{"compound": "CrAlSe3", "space_group": "No. 36", "system": "neutral Al monovacancy (VAl), calculated in a cell of 30 atoms", "method": "HISS", "remark": "doubtful", "theoretical largest gap near EF [eV]": 0.594, "theoretical energy gap between occupied and unoccupied states [eV]": 0.594, "net spin magnetic moment per cell [μ_B]": 15, "maximum local spin moment [μ_B]": 3.187}
{"compound": "NbMn8Ru3", "space_group": "P3m1", "system": "neutral Mn-on-Ru antisite (next to 12 Mn, 1 Nb and 3 Ru), 36-atom cell, from the pure elements", "method": "r²SCAN+rVV10", "remark": "doubtful: the cells may be in different spin or electronic states, so their differences needn't come from the stated change", "formation energy E_f [eV]": -1.00}
{"compound": "ZrTi3Nb3", "space_group": "No. 11", "method": "DFT-PBEsol", "compression modulus [GPa]": 129}
{"compound": "GaB4As5", "space_group": "No. 44", "system": "(100) surface, 3.5 Å thick", "method": "DFT-PBEsol", "specific surface energy [J/m2]": 0.91}
{"compound": "Ti4TaRu5", "space_group": "P4/mmm", "method": "DFT-HSE06", "remark": "doubtful", "density of electronic states g(E) within roughly 0.2 eV on either side of the Fermi level [states/eV per atom]": 0.245}
{"compound": "ErMn2Si2", "space_group": "I4/mmm", "system": "(100) surface, 5.7 Å film", "method": "DFT-PBEsol", "density of electronic states g(E) within roughly 0.2 eV on either side of the Fermi level [states/eV per atom]": 1.899, "spin polarisation near the Fermi level [%]": -76.74, "maximum local spin moment [μ_B]": 2.548}
{"compound": "Pt6Ni5Al", "space_group": "No. 12", "system": "(100) surface, 6.5 Å thick", "method": "DFT-PBEsol", "WF [eV]": 5.33}
{"compound": "Co4Ni", "space_group": "No. 71", "system": "(010) surface, 5.2 Å thick", "method": "EAM (force field)", "specific surface energy [J/m2]": 3.10}